Calculated properties

Q: What does r2SCAN+rVV10 give for HCl adsorbed on chlorinated α-Al2O3(0001), with 5.1 terminal Cl and 5.1 bridging OH per nm² (coverage 0.73 per nm², intact) (remark: not checked against measurements)?
A: The ΔE_ads (negative means binding) is -0.19 eV.

Task: estimate the r2SCAN+rVV10 result for SiMe3(NHSiMe3) adsorbed on dried amorphous SiO2, with strained, exposed Si and 1.4 free OH per nm² (coverage 0.69 per nm², intact) (remark: this method missed its lab check; one small patch, and a learned potential made the glass; the surface is metastable, as it has a lower form).
Answer: ΔE_ads (negative means binding) -1.74 eV

Q: What does rev-vdW-DF2 give for SiMe4 adsorbed on bare Ru(0001) (coverage 0.99 per nm², intact) (remark: the same calculation in r2SCAN+rVV10 missed its lab check)?
A: The ΔE_ads (negative means binding) is -0.46 eV.

Task: estimate the CCSD(T)-corrected RPA+rSE//r2SCAN+rVV10 result for H2O/Si(111):H, with each top-layer Si bonded to a single H (coverage 0.87 per nm², intact) (remark: not checked against measurements).
Answer: ΔE_ads (negative means binding) -0.09 eV

Task: estimate the r2SCAN+rVV10 result for MeOH adsorbed on bare β-Ga2O3(010) (coverage 0.73 per nm², intact) (remark: the surface is metastable, as it has a lower form).
Answer: ΔE_ads (negative means binding) -1.91 eV

Task: estimate the RPBE result for NH2 adsorbed on bare TiN(111), ending in Ti (coverage 1.08 per nm², intact) (remark: the same calculation in r2SCAN+rVV10 missed its lab check; the slab's magnetism is unchecked).
Answer: ΔE_ads (negative means binding) -3.79 eV

Task: estimate the r2SCAN+rVV10 result for HfCl4 adsorbed at the bare (100) facet of TiC (coverage 0.82 per nm², intact) (remark: this method missed its lab check).
Answer: ΔE_ads (negative means binding) -2.83 eV

Q: What does HSE06-D3//r2SCAN+rVV10 give for BMe3 adsorbed on bare Ge(100), with buckled dimers (p(2×2)) (coverage 0.78 per nm², intact) (remark: the same calculation in r2SCAN+rVV10 missed its lab check)?
A: The ΔE_ads (negative means binding) is -0.57 eV.

Task: estimate the rev-vdW-DF2//r2SCAN+rVV10 result for atomic S adsorbed on bare anatase TiO2(101) (coverage 0.86 per nm²) (remark: not checked against measurements).
Answer: ΔE_ads (negative means binding) -1.98 eV

Q: What does ωB97M-V//r2SCAN+rVV10 give for H2O adsorbed on GaN(0001), with OH on three in four of the top Ga atoms and H2O on the rest (coverage 0.95 per nm², intact) (remark: not checked against measurements; the slab has an unscreened polarization field; the surface is metastable, as it has a lower form; a bond of the surface opens)?
A: The ΔE_ads (negative means binding) is -0.63 eV.

Task: estimate the vdW-DF2 result for SbCl3 adsorbed on the bare (111) facet of Cu (coverage 1.14 per nm², intact) (remark: the same calculation in r2SCAN+rVV10 missed its lab check; at best metastable, as a reacted form is lower in r2SCAN+rVV10).
Answer: ΔE_ads (negative means binding) -0.49 eV

Q: What does r2SCAN+rVV10//rev-vdW-DF2 give for CH3C(CH2)CH3 adsorbed on the Al/Sc-terminated Al3Sc(111) surface (remark: the same calculation in rev-vdW-DF2 missed its lab check)?
A: The binding energy to the surface (negative if bound) is -0.67 eV and the ΔEf [CH4(g)/H2(g) reference] is 3.03 eV.

Task: estimate the RPBE result for atomic F adsorbed on W(110), with half a layer of O in threefold hollows (2×1) (coverage 0.88 per nm²) (remark: not checked against measurements).
Answer: ΔE_ads (negative means binding) -4.39 eV and adsorption energy E_ads, with ½ E(F2) as the adsorbate reference -3.41 eV

Task: estimate the optB88-vdW//rev-vdW-DF2 result for SiO on Al-terminated Al3Ti(110) (remark: the same calculation in rev-vdW-DF2 missed its lab check; some starts fell apart, so it may be short-lived).
Answer: binding energy to the surface (negative if bound) -2.55 eV and formation energy (gas-phase references: H2O, SiH4, H2) -1.33 eV

Q: What does RPBE//rev-vdW-DF2 give for RuCl4 on Al-terminated RuAl(100) (remark: the same calculation in rev-vdW-DF2 missed its lab check)?
A: The binding energy to the surface (negative if bound) is -5.50 eV and the ΔEf (vs. Ru(s), HCl(g), H2(g)) is -3.77 eV.

Q: What does r2SCAN+rVV10//rev-vdW-DF2 give for Zr(N(CH3)2)4 adsorbed on Si-terminated ZrSi2(021) (axes c < a < b) (remark: the same calculation in rev-vdW-DF2 missed its lab check)?
A: The binding energy to the surface (negative if bound) is -2.57 eV and the ΔE_form (ref. Zr(s), CH4(g), NH3(g), H2(g)) is 4.18 eV.

Task: estimate the RPBE-D3//r2SCAN+rVV10 result for InMe3 adsorbed on amorphous Si3N4 with 4.3 NH2 and 4.3 NH per nm² (coverage 0.86 per nm², intact) (remark: not checked against measurements; one small patch, and a learned potential made the glass; the surface is metastable, as it has a lower form; at best metastable, as a reacted form is lower in r2SCAN+rVV10).
Answer: ΔE_ads (negative means binding) -1.08 eV

Q: What does HSE06-D3//r2SCAN+rVV10 give for SiPh(OMe)3 adsorbed on amorphous HfO2 with 6.7 OH per nm² (coverage 0.42 per nm², intact) (remark: not checked against measurements; one small patch, and a learned potential made the glass)?
A: The ΔE_ads (negative means binding) is -1.71 eV.

Q: What does RPBE//rev-vdW-DF2 give for the CHCOH adsorbate on Rh(111) (remark: the same calculation in rev-vdW-DF2 missed its lab check)?
A: The binding energy to the surface (negative if bound) is -2.62 eV and the formation energy (gas-phase references: CH4, H2O, H2) is 3.02 eV.

Task: estimate the optB88-vdW//rev-vdW-DF2 result for Ni(iPr-amd)2 adsorbed on Ni/Si-terminated NiSi(111) precovered with 2.6 Si per nm² (1.54 nm² cell, iPr-amd: N,N'-diisopropylacetamidinate) (remark: the same calculation in rev-vdW-DF2 missed its lab check on clean surfaces; the surface itself rearranges; the layer rearranges into a higher form than its reference, and a lower one may exist).
Answer: binding energy to the surface (negative if bound) -3.56 eV

Q: What does RPBE//rev-vdW-DF2 give for SiH3F on Si-terminated CoSi2(111) (remark: the same calculation in rev-vdW-DF2 missed its lab check)?
A: The binding energy to the surface (negative if bound) is 0.09 eV and the formation energy (gas-phase references: HF, SiH4, H2) is -0.89 eV.

Q: What does ωB97M-V//r2SCAN+rVV10 give for octafluorocyclobutane adsorbed on 4H-SiC(0001), with one OH on each top Si atom (coverage 1.02 per nm², intact) (remark: not checked against measurements; an idealized termination)?
A: The ΔE_ads (negative means binding) is -0.38 eV.

Q: What does optB88-vdW//rev-vdW-DF2 give for a SiH2Cl2 surface species on the silicon termination of C54-TiSi2(111) with N(CH3)2 preadsorbed at an areal density of 3.7 nm⁻² (1.36 nm² cell) (remark: the same calculation in rev-vdW-DF2 missed its lab check on clean surfaces; an adsorbed state may be short-lived; it may split as it lands)?
A: The binding energy to the surface (negative if bound) is -0.47 eV.

Task: estimate the rev-vdW-DF2 result for cyclo[CH(CH2CH3)CH2CH2CH2CH2CH2]* on Mo(111) (remark: this method missed its lab check).
Answer: binding energy to the surface (negative if bound) -0.75 eV and ΔEf [CH4(g)/H2(g) reference] 4.25 eV

Task: estimate the RPBE//rev-vdW-DF2 result for CH3N(CH3)CH2C(CH3)O on Al-terminated θ-CuAl2(001) (remark: the same calculation in rev-vdW-DF2 missed its lab check).
Answer: binding energy to the surface (negative if bound) -1.40 eV and formation energy referenced to gas-phase CH4, H2O, NH3 and H2 4.97 eV

Task: estimate the rev-vdW-DF2//r2SCAN+rVV10 result for the B2H6/Si0.5Ge0.5(100) adsorption system, clean p(2×2) substrate with buckled dimers (coverage 0.82 per nm², intact) (remark: the same calculation in r2SCAN+rVV10 missed its lab check; one random arrangement of the alloy).
Answer: ΔE_ads (negative means binding) -0.34 eV

Task: estimate the r2SCAN+rVV10 result for trimethyl(pyrrolidino)silane adsorbed on bare θ-TaN(0001), ending in Ta (coverage 1.12 per nm², intact) (remark: this method missed its lab check; the surface is metastable, as it has a lower form; at best metastable, as a reacted form is lower in r2SCAN+rVV10).
Answer: ΔE_ads (negative means binding) -1.28 eV